formula  space group  method  result
Y4GaPS2  P2/m  r2SCAN  ε2^inter(0.5 eV) 23; ε2^inter(0.75 eV) 27; ε2^inter(1 eV) 21; ε2^inter(1.25 eV) 16; ε2^inter(1.5 eV) 12; ε2^inter(2 eV) 8.5
FeCo3  I4/mmm  r2SCAN  ε2^inter(3 eV) 14; ε2^inter(5 eV) 4.6
YbNi2Ge2  I4/mmm  r2SCAN  ε2^inter(0.5 eV) 74; ε2^inter(0.75 eV) 53; ε2^inter(1 eV) 29; ε2^inter(1.25 eV) 16; ε2^inter(1.5 eV) 11; ε2^inter(2 eV) 9.1
Zr12InSn3  P4/mmm  r2SCAN  ε2^inter(3 eV) 14; ε2^inter(5 eV) 8.6
Zr4AuC2Bi  P-6m2  r2SCAN  ε2^inter(0.5 eV) 102; ε2^inter(0.75 eV) 51; ε2^inter(1 eV) 36; ε2^inter(1.25 eV) 23; ε2^inter(1.5 eV) 19; ε2^inter(2 eV) 18
Sr2AuZn2  Amm2  r2SCAN  ε2^inter(0.5 eV) 65; ε2^inter(0.75 eV) 36; ε2^inter(1 eV) 25; ε2^inter(1.25 eV) 17; ε2^inter(1.5 eV) 13; ε2^inter(2 eV) 7.1
La4AsSe3  Pm-3m  r²SCAN+rVV10  ε2^inter(0.5 eV) 8.5; ε2^inter(0.75 eV) 2.0; ε2^inter(1 eV) 1.5; ε2^inter(1.25 eV) 1.1; ε2^inter(1.5 eV) 1.4; ε2^inter(2 eV) 2.3
YGa3Al2  C2/c  r2SCAN  ε2^inter(0.5 eV) 75; ε2^inter(0.75 eV) 71; ε2^inter(1 eV) 61; ε2^inter(1.25 eV) 54; ε2^inter(1.5 eV) 43; ε2^inter(2 eV) 35
Sc3HfRh2  Pmc2_1  r2SCAN  ε2^inter(3 eV) 14; ε2^inter(5 eV) 9.4
Y2RuSn2  Ibam  r2SCAN  ε2^inter(3 eV) 14; ε2^inter(5 eV) 9.8
antiperovskite Ba3SnO  Pm-3m  r²SCAN+rVV10  ε2^inter(3 eV) 6.9; ε2^inter(5 eV) 4.5
LaInBi2  P4/mmm  r²SCAN+rVV10  ε2^inter(3 eV) 14; ε2^inter(5 eV) 6.6
Zn2In3Ga9  Immm  r2SCAN  ε2^inter(3 eV) 8.3; ε2^inter(5 eV) 1.7
ScTiGa6  P4/mmm  r2SCAN  ε2^inter(3 eV) 19; ε2^inter(5 eV) 12
CrRu4Al3  I4/mmm  r2SCAN  ε2^inter(0.5 eV) 23; ε2^inter(0.75 eV) 24; ε2^inter(1 eV) 29; ε2^inter(1.25 eV) 33; ε2^inter(1.5 eV) 43; ε2^inter(2 eV) 35
Sr2PdGe  Amm2  r2SCAN  ε2^inter(3 eV) 9.5; ε2^inter(5 eV) 4.6
PaCo2Ni  P4/mmm  r2SCAN  ε2^inter(0.5 eV) 18; ε2^inter(0.75 eV) 19; ε2^inter(1 eV) 14; ε2^inter(1.25 eV) 16; ε2^inter(1.5 eV) 19; ε2^inter(2 eV) 21
La10Ge3P3  P-62m  r2SCAN  ε2^inter(0.5 eV) 51; ε2^inter(0.75 eV) 22; ε2^inter(1 eV) 16; ε2^inter(1.25 eV) 22; ε2^inter(1.5 eV) 21; ε2^inter(2 eV) 15
Ti4MoRh3  I4/mmm  r2SCAN  ε2^inter(0.5 eV) 62; ε2^inter(0.75 eV) 36; ε2^inter(1 eV) 34; ε2^inter(1.25 eV) 36; ε2^inter(1.5 eV) 32; ε2^inter(2 eV) 32
BaPb  Cmcm  r2SCAN  ε2^inter(3 eV) 12; ε2^inter(5 eV) 4.4
MgIn3Ga2  C2/m  r2SCAN  ε2^inter(0.5 eV) 187; ε2^inter(0.75 eV) 128; ε2^inter(1 eV) 85; ε2^inter(1.25 eV) 64; ε2^inter(1.5 eV) 48; ε2^inter(2 eV) 27
cubic dititanium carbide  -  r2SCAN  ε2^inter(0.5 eV) 40; ε2^inter(0.75 eV) 50; ε2^inter(1 eV) 50; ε2^inter(1.25 eV) 27; ε2^inter(1.5 eV) 22; ε2^inter(2 eV) 17
Sr2Pt4P3  I-4m2  r2SCAN  ε2^inter(3 eV) 11; ε2^inter(5 eV) 6.7
SrPdCuSbAs  P4/nmm  r2SCAN  ε2^inter(0.5 eV) 52; ε2^inter(0.75 eV) 51; ε2^inter(1 eV) 28; ε2^inter(1.25 eV) 21; ε2^inter(1.5 eV) 12; ε2^inter(2 eV) 5.6
MgRhAg  P3m1  r2SCAN  ε2^inter(0.5 eV) 43; ε2^inter(0.75 eV) 27; ε2^inter(1 eV) 28; ε2^inter(1.25 eV) 30; ε2^inter(1.5 eV) 24; ε2^inter(2 eV) 18
La2PdGe3  Imm2  r2SCAN  ε2^inter(3 eV) 15; ε2^inter(5 eV) 8.7
TiMnCu4In2  P4/mmm  r2SCAN  ε2^inter(3 eV) 13; ε2^inter(5 eV) 9.1
L21 Pd2TiIn  -  r2SCAN  ε2^inter(0.5 eV) 43; ε2^inter(0.75 eV) 49; ε2^inter(1 eV) 30; ε2^inter(1.25 eV) 18; ε2^inter(1.5 eV) 18; ε2^inter(2 eV) 16
Rh5SnP  P4/mmm  r2SCAN  ε2^inter(0.5 eV) 86; ε2^inter(0.75 eV) 73; ε2^inter(1 eV) 47; ε2^inter(1.25 eV) 31; ε2^inter(1.5 eV) 24; ε2^inter(2 eV) 23
La2Au17  R-3m  r2SCAN  ε2^inter(3 eV) 10; ε2^inter(5 eV) 5.5
Pd4P  I4_1/a  r2SCAN  ε2^inter(3 eV) 10; ε2^inter(5 eV) 6.0
Y4B3C4  P-1  r2SCAN  ε2^inter(0.5 eV) 10; ε2^inter(0.75 eV) 7.2; ε2^inter(1 eV) 7.2; ε2^inter(1.25 eV) 7.7; ε2^inter(1.5 eV) 8.0; ε2^inter(2 eV) 9.0